First-principles data

compound, symmetry, case, functional, remark, result
"dissociative (e,2e) ionization of gas-phase C2F5I to CF3⁺ and neutral CF2I", -, parent molecule: pentafluoroiodoethane, B2GP-PLYP-D3(BJ)//ωB97X-D3(BJ), this method's mean absolute error is over its lab check's limit, thermochemical reaction threshold ΔE(0 K) 12.81 eV
β-gallium oxide, -, "As(O) defect, charge 0, spin 1/2, on the O site with 3 Ga at a mean 1.91 Å, about Cs symmetry, nucleus: Ga with 3 O at 1.83 to 1.84 Å and 1 As at 2.26 Å, 2.26 Å from the atom with the most spin", DFT-HSE06, this charge is never the stable one, ⁶⁹Ga nuclear quadrupole coupling eQV_zz/h -6.34 MHz; η 0.18; Voronoi atomic spin population ρ 0.010 electrons; local s-channel spin population (PAW-sphere projection) -0.003 electrons; l = 1 component of the spin population in the atom's PAW sphere -0.001 electrons; d-orbital spin population in the atom's PAW sphere 0.004 electrons
diamond cubic silicon, "Fd-3m, no. 227", "Ru(i) defect, charge -1, spin 1/2, about D2d symmetry, nucleus: Si with 4 Si at 2.35 to 2.38 Å and 1 Ru at 2.68 Å, 2.68 Å from the atom with the most spin, mean of 2 alike", r²SCAN on HSE06 geometries, -, Voronoi atomic spin population ρ -0.002 electrons
BaOs4Sb12, Im-3, r2SCAN structure, HSE06 + Boltzmann transport with a constant mean free path, the same calculation in r2SCAN missed its lab check, weak-field ordinary Hall coefficient at 295 K 7.24 ×10⁻¹⁰ m³/C
the reaction Ti(C6H6)2* → Ti(cyclo[CCHCHCHCHCH])(C6H6)* + H* on Si-terminated C54-TiSi2(111), -, -, rev-vdW-DF2, this method missed its lab check, "forward barrier E_a,fwd, referenced to the adsorbed reactant 0.58 eV; transition-state energy relative to the gas-phase reactant -0.48 eV"
gas-phase dissociation MgH(NEtMe) → Mg(NEtMe) + H, -, -, PBE0-D3(BJ)//ωB97X-D3(BJ), not checked against measurements, ΔE_diss(0 K) 2.80 eV
"(Ca, Si)-codoped w-AlN with Ca on 16.7% and Si on 16.7% of cation sites", -, "(0001) film at 0% biaxial strain, one quasi-random Al32Ca8Si8N48 cell", r²SCAN+rVV10, -, "V/N_cation 22.24 Å3; c-to-a ratio 1.597; average internal cell parameter u, in units of c 0.3833; average biaxial film stress σ_f (compressive negative) 0.0 GPa"
"carbon-doped HfO2, monoclinic P21/c polymorph, 6.25% cation-site doping", -, "stress-free, one quasi-random Hf30C2O64 cell", DFT-r2SCAN, not checked against measurements, average ion-clamped dielectric constant ε_∞ 4.40
breaking of the Si-N bond by F⁻(aq) in silicon nitride modeled as the cluster Si(NH2)3-NHSi(OH)3, -, "3 further explicit waters, etchant at 1 mol/L, associative path", ωB97M-V/SMD//B3LYP-D4, this method missed its lab check; ωB97M-V's Si-N barriers are far below those from measured etch rates, electronic part (gas phase) of the Gibbs activation barrier at 25 °C -83.8 kJ mol⁻¹; continuum solvation correction ΔΔG_solv to the free-energy barrier at 25 °C 57.1 kJ mol⁻¹; ZPE contribution to ΔG‡ at 25 °C 14.4 kJ mol⁻¹; thermal correction to ΔH‡ at 25 °C (ZPE not included) -5.5 kJ mol⁻¹; −TΔ‡S (25 °C) 67.8 kJ mol⁻¹
the gas-phase dissociation ZrH2F2 → ZrH2F + F, -, -, B2GP-PLYP-D3(BJ)//ωB97X-D3(BJ), not checked against measurements, ΔE_diss(0 K) 6.91 eV
Cu cluster with 6 atoms on Ru(0001), -, "lowest form found, unreacted with the surface", r²SCAN+rVV10, this method missed its lab check, energy per atom above the bulk-metal reference 0.16 eV; energy released per atom on forming the adsorbed cluster from free gas-phase atoms (positive if exothermic) 3.97 eV; fragmentation energy into adsorbed clusters of 4 and 2 atoms 0.77 eV; fragmentation energy into adsorbed clusters of 3 and 3 atoms 0.70 eV
amorphous InGaZnO4 quenched at 270 K/ps, -, "O atom (neighbours Zn at 1.92 Å (which has 4 O), Zn at 1.97 Å (5 O), Zn at 2.07 Å (5 O), In at 2.13 Å (5 O); 2.47 Å from the defect) at interstitial H (charge 0; as H on metal; nearest metals Zn at 1.8 Å, Ga at 2.0 Å, Zn at 2.7 Å, In at 3.1 Å and Ga at 3.1 Å)", HSE06 on r²SCAN geometries, a learned potential made the glass; the structure isn't a minimum in HSE06; this form is never the stable one in HSE06, Fermi contact coupling A_iso of ¹⁷O -23.9 MHz; ¹⁷O hyperfine tensor eigenvalue closest to zero -10.8 MHz; principal ¹⁷O HFCC (middle in magnitude) -11.1 MHz; ¹⁷O hyperfine principal value (largest in magnitude) -49.8 MHz